First-principles data

Compound	Functional	Remark	Result
Ti3C2Cl2/1L α-In2Se3 (tetrahedral In down)	r2SCAN+rVV10	-	W_ad (unrelaxed) 0.233 J m-2; interface distance d 3.425 Å; WF of the contact 4.272 eV; ΔE_vac on adding the sheet 1.437 eV
N-terminated diamond(001) covered by TiAl	r2SCAN with HSE06 band edges	this method failed its lab check	n-type Schottky barrier 3.69 eV; p-type Schottky barrier 1.61 eV
Sr0.5Pb0.5Ti0.5Ge0.5O3/KxNa1−xTaO3 (x = 0.5) heterojunction grown on SrTiO3(001)	a dielectric-dependent hybrid with spin–orbit coupling	this method failed a lab check: barrier for electrons	CBO (second layer − the first layer) -0.704 eV
I-42m Cu2CdGeTe4(110) on P21/c As2S3(010)	r2SCAN+rVV10 with HSE06 band edges	-	VBO (film − the substrate) 1.50 eV; CBO (film − the substrate) -0.68 eV
C2/c Pd5B2(100) deposited on Fm-3m PbF2(111)	r2SCAN+rVV10	-	closest atomic contact across the interface 2.26 Å; dipole-induced potential shift at the interface 0.30 eV
Sn(100)/1L MoSSe (S side down)	r2SCAN+rVV10	-	W_ad (unrelaxed) 0.437 J m-2; interface distance d 3.205 Å; WF of the contact 4.222 eV; ΔE_vac on adding the sheet -0.150 eV
Ni(111) coating on KTaO3(110) (cubic perovskite structure)	r2SCAN+rVV10	-	interface spacing 1.44 Å
Si(111) covered by Ag3Sb	DFT (r2SCAN)	-	interfacial energy σ 0.57 J m-2
InP(001) covered by NiB	DFT (r2SCAN)	-	interfacial energy σ 0.77 J m-2
P63/mmc Ti2InN(0001) on Fm-3m ZrO2(111)	r2SCAN+rVV10	this method failed a lab check: work of separation	work of separation 2.17 J m-2
Ni(001) on HfGeO4(112) (scheelite structure)	r2SCAN+rVV10	-	interface spacing 1.48 Å
P-3m1 Hf2N2S(0001) on C2/m As2Te3(001)	r2SCAN+rVV10	-	work of separation 0.42 J m-2; closest atomic contact across the interface 1.96 Å; dipole-induced potential shift at the interface 0.09 eV